compound; symmetry; case; theory; remark; result
cesium–platinum neutral-atom pair in isolation; -; lowest-lying state found, unrestricted orbitals; scalar-relativistic r2SCAN; -; "⟨S²⟩ value at R = 0.9 Å 1.11; ⟨S²⟩ value at R = 1 Å 0.76; ⟨S²⟩ value at R = 1.1 Å 0.76; ⟨S²⟩ value at R = 1.2 Å 0.75; ⟨S²⟩ value at R = 1.3 Å 0.75; ⟨S²⟩ value at R = 1.4 Å 0.75"
reaction Hacac* → acac* + H* on Si-terminated CoSi2(111); -; Hacac: acetylacetone (enol), acac: acetylacetonate; r2SCAN+rVV10//rev-vdW-DF2; the same calculation in rev-vdW-DF2 missed its lab check; "forward barrier Ea,fwd, referenced to the adsorbed reactant 0.70 eV; apparent activation energy relative to the gas-phase reactant -0.46 eV"
amorphous 1:1:2 indium-gallium-zinc oxide; -; "In atom (bonded to 4 O; 3.25 Å from the defect) at interstitial H (charge -1; as a hydroxyl; nearest metals Zn at 2.5 Å, In at 2.6 Å, Zn at 2.6 Å, Zn at 2.9 Å and Zn at 3.0 Å)"; HSE06 on r2SCAN geometries; "such values missed their lab check, which had only other elements; a learned potential made the glass; it may ionize in a larger cell; metals trap two of the electrons, and in HSE06 such forms are almost never as stable as charge +1; includes a lasting rearrangement of the glass"; ¹¹⁵In nuclear quadrupole coupling constant (C_Q) -254 MHz
ZrO2 on Al2O3 (both amorphous); -; "O atom (bonded to 3 Zr at 2.07 to 2.21 Å; 5.8 Å into the amorphous ZrO2 from the interface) in a stack"; PBEsol ΔSCF on HSE06 geometries; "atoms' shifts narrowly missed their lab check; one small model of the interface"; "oxygen 1s binding energy minus its average over the interior of the amorphous ZrO2 layer -0.04 eV; O 1s BE shift due to initial-state effects, relative to the average BE inside the a-ZrO2 layer -0.04 eV; final-state contribution to the O 1s core-level shift relative to the mean line inside the amorphous ZrO2 0.00 eV"
bare Mo(110) slab; -; "reaction MoO2Cl2 → MoOCl2* + O* at a full inhibitor layer of hexanethiol (bound by HexSH → C6H13* + S* + ½ H2; 2.6 per nm²), supercell area of 1.54 nm²"; optB88-vdW//r2SCAN+rVV10; "not checked against measurements; other bonds change too; the inhibitors move aside, over an unknown barrier"; reaction energy from the separated reactants to the adsorbed products -2.40 eV
iron–rubidium neutral-atom pair in isolation; -; lowest electronic state found, head-on collision, vs. center-of-mass energy; scalar-relativistic Hartree-Fock; not checked against measurements; "turning-point distance for a collision energy of 3 eV 2.299 Å; turning-point distance for a collision energy of 10 eV 1.717 Å; turning-point distance for a collision energy of 30 eV 1.360 Å; turning-point distance for a collision energy of 100 eV 1.041 Å; turning-point distance for a collision energy of 300 eV 0.807 Å; turning-point distance for a collision energy of 1000 eV 0.579 Å"
gas-phase dissociative electron attachment e⁻ + TiCpCl3 → TiCpCl2⁻ + Cl; -; -; PBE0-D3(BJ)//ωB97X-D3(BJ); not checked against measurements; thermochemical reaction threshold ΔE(0 K) 2.11 eV
Rh3Ga5; P-1; r2SCAN structure, axes a < b < c; r2SCAN+SOC; -; mean Fermi velocity vF 3.28 ×10⁵ m/s
dissociation of MoCl2* into MoCl* and Cl* on Si-terminated hexagonal MoSi2(10-11); -; -; optB88-vdW//rev-vdW-DF2; "the same calculation in rev-vdW-DF2 missed its lab check; a bond is so stretched that an adsorbate may be little more than its pieces; the barrier may be too low, as DFT didn't follow the whole path; the barrier may be far too high, as the path may not begin at the reactant's lowest pose; the path may not begin at the reactant's pose"; forward barrier Ea,fwd, referenced to the adsorbed reactant 0.42 eV
amorphous In-Ga-Zn oxide (In:Ga:Zn = 1:3:2); -; "O atom (bonded to 2 Ga and 1 Zn; to 3 Ga without the defect; 1.81 Å from the defect) at an O vacancy holding two H (charge +2; as one H on metal and a hydroxyl; the missing O was bonded to 2 Ga and 1 Zn; nearest metals Ga at 1.7 Å, Zn at 1.9 Å, Ga at 2.5 Å, Ga at 3.1 Å and In at 3.5 Å)"; HSE06 on r2SCAN geometries; "such values missed their lab check; a learned potential made the glass"; NQCC C_Q for ¹⁷O 5.31 MHz
α-GaN; -; Co_Ga, ground-state configuration in each charge state; hybrid DFT (HSE06); not checked against measurements; "change in charged-state formation energy at EF = VBM, q = -1, hydrostatic ΔV/V = -1.5% 37 meV; change in charged-state formation energy at EF = VBM, q = -1, hydrostatic ΔV/V = +1.5% -39 meV; change in defect formation energy at -2% biaxial strain in the (001) plane for charge state -1, with the Fermi level at the VBM 2 meV; change in defect formation energy at +2% biaxial strain in the (001) plane for charge state -1, with the Fermi level at the VBM -173 meV; E_form(ε = -1%) − E_form(ε = 0), uniaxial σ ∥ [100], q = -1, EF = EV, lowest-energy orientation -36 meV; E_form(ε = +1%) − E_form(ε = 0), uniaxial σ ∥ [100], q = -1, EF = EV, lowest-energy orientation -42 meV"
otherwise H-terminated Si(110); -; reaction Si4H10(g) → Si2H5* + Si2H5* (dissociative adsorption) at two bonded surface atoms (bare Si and bare Si), surface supercell of 1.25 nm²; rev-vdW-DF2//r2SCAN+rVV10; not checked against measurements; "reactant adsorption energy (negative if bound) -0.72 eV; reaction energy relative to the separated reactants -2.41 eV"